With HISS, we obtain for interstitial O near the interface of Al2SiO5 on GaN(0001) (0.4 Å into the amorphous Al2SiO5 from interface 2, the N face, (000-1), of GaN against Al2SiO5, bonded to 1 H + 1 N at charge 0, bonded to 2 Al at charge -2) (remark: one site in one model; shallow levels aren't counted; includes a wider rearrangement of the stack; the defect moves or rebonds away from this site) a most stable defect charge state with the Fermi energy at the valence-band maximum of GaN of 0.00 e and a most stable defect charge when the Fermi energy is at the bottom of the GaN conduction band of -2 e.

With DD-RSH-CAM, we obtain for interstitial K in rhombohedral Bi2Te3 (R-3m) a dNN(K–Te) at q = +1 of 3.15 Å.

With LAK on r²SCAN geometries, we obtain for an O atom (bonded to 3 In; 3.90 Å from the defect) at two interstitial H from a split H2 (charge 0; as one H on metal and a hydroxyl; the metals nearest to either H are In at 1.7 Å, In at 2.7 Å, In at 2.8 Å, In at 2.9 Å and In at 3.2 Å) in amorphous In2O3 (remark: such values missed their lab check; a learned potential made the glass; includes a lasting rearrangement of the glass) a ¹⁷O quadrupolar coupling constant C_Q of 5.77 MHz.

Calculations on interstitial hydrogen near the interface between SiO2 and Si(111) (on the a-SiO2 side, 3.4 Å from interface 1, bonds: 1 O at charge +1, 1 Si at charge -1) with HSE06 (remark: one site in one model; one charge is only metastable; its rebonding leaves an atom further out short of a bond; the H stays a proton, with its electrons on the stack's own atoms; this method missed its lab check; includes rebonding) yield an optical (vertical) transition level ε_opt(0→+1) above the valence band edge of Si of 0.35 eV, a Franck-Condon relaxation energy in charge state +1 after the vertical transition from 0 of 1.28 eV and a configuration-coordinate difference ΔQ between the +1 and 0 charge states of 11.5 amu^½ Å.

With r²SCAN+rVV10 with HSE06 band edges, we obtain for interstitial platinum in 3R-MoS2 (R3m, no. 160) (at the chemical-potential limit giving the lowest formation energy, Δμ(Pt) = -0.09 eV (elemental reference)) (remark: not converged with the cell's size; a lower state may be missing; not checked against measurements) a formation energy (charge +1, Fermi level at VBM) of 1.97 eV.

With DD-r²SCAN, we obtain for tin replacing lanthanum in A-La2O3 (spin-polarized, total moment 0 μB at charge state -1 and 1 μB at charge state -2, not the lowest-energy structure but a metastable one at charge state -1) (remark: one charge is never the lowest (negative U); from an extrapolated curve; such values missed their lab check) a reorganisation energy λ for q = -2, starting at the q = -1 equilibrium geometry of 1.60 eV.

With r²SCAN+rVV10, we obtain for a C atom (in C2H5; bonded to 2 H and C, and to Si of the surface; one of 2 alike) of reacted GaEt3 (split into C2H5Ga (on N) and 2 × C2H5 (on Si)) on clean β-Si3N4(0001) surface (surface coverage 0.67 nm⁻²) (remark: the surface is metastable, as it has a lower form; other products may be lower) a bonded C–H distance of 1.09 Å, a d(C–C) of 1.53 Å, a carbon–silicon bond distance to the surface of 1.88 Å and a height relative to the topmost heavy atom of the surface before adsorption of 1.5 Å.

Calculations on a Zn atom (bonded to 4 O; 3.76 Å from the defect) at an O vacancy with one H 4.1 Å away (charge -1; as H on metal; the missing O was bonded to 2 Ga and 1 Zn; the metals nearest to the vacant site are Zn at 1.3 Å, Ga at 1.4 Å, Ga at 2.5 Å, Ga at 3.3 Å and Ga at 3.7 Å) in amorphous Ga-Zn-O with Ga:Zn = 2:1 with r2SCAN (remark: such values missed their lab check; a learned potential made the glass; metals trap two of the electrons; includes a lasting rearrangement of the glass) yield a ⁶⁷Zn NMR quadrupolar coupling parameter C_Q of -26.7 MHz and a quadrupolar asymmetry of 0.73.

Calculations on Ge on Al's site next to Si on Al's site in alpha-Al2O3 (R-3c) (charge -1, spin 1/2, about C3 symmetry, nucleus: Al with 6 O at 1.84 to 2.01 Å, 4.47 Å from the atom with the most spin, mean of 3 alike) with HSE06 (remark: this charge is never the stable one) yield an e²qQ/h of ²⁷Al of 2.51 MHz, a η_EFG of 0.29, a N↑ − N↓ in the atom's Voronoi cell of 0.002 electrons, a s-projected spin magnetization within the atom's PAW sphere of 0.001 electrons and a PAW-sphere p spin population of the atom of 0.001 electrons.

Calculations on an ordered monolayer of the alcohol C4H10O (R-OH → RO* + H*, R = butyl, H* on a surface anion) on clean monoclinic ZrO2(-111) with optB88-vdW on rev-vdW-DF2 geometries (remark: not checked against measurements; a small difference, which magnifies errors; at one density or more, protons moved, so the layer isn't quite the equation's product) yield an energy change per molecule added on taking the packing density from 2.25 to 4.51 per nm² (negative if energy is released) of -1.5 eV.

With r2SCAN, we obtain for interstitial nitrogen in Ag (Fm-3m, no. 225) (p(N2) = 1 bar, compound formation neglected) (remark: this method missed its lab check on heats of solution) a log₁₀ ceq (dissolved N atoms per host atom, T = 100 °C) of -47.0, a log₁₀ ceq (dissolved N atoms per host atom, T = 400 °C) of -27.9 and a log₁₀ ceq (dissolved N atoms per host atom, T = 800 °C) of -18.9.

Calculations on the etch step (*Si)2(*SiCl)SiCl + HCl(g) → (*Si)(*SiCl)SiCl2 + *SiH (HCl breaking the Si-Si back bond; doped with As; As in place of a subsurface Si, two bonds from the site) on Cl-Si(100) surface (2×1, 1 Cl on each dimer atom) (periodic slab with a lateral area of 1.18 nm²) with transition-state theory on rev-vdW-DF2//r²SCAN+rVV10 (remark: r2SCAN+rVV10 missed its lab check on barriers; a lower path may exist; a state is metallic, and so sensitive to the k-mesh; for very heavy doping, and the dopant's effect is uncertain by about 0.1 eV; other bonds change too) yield a decadic logarithm of the barrier-crossing frequency per vacant site in s⁻¹ from the gas at 1 Torr and 25 °C of -19.9, a decadic logarithm of the barrier-crossing frequency per vacant site in s⁻¹ from the gas at 1 Torr and 250 °C of -10.1, a decadic logarithm of the barrier-crossing frequency per vacant site in s⁻¹ from the gas at 1 Torr and 600 °C of -4.9 and a log10(k/s⁻¹) for barrier crossing from the adsorbed state at 25 °C of -13.8.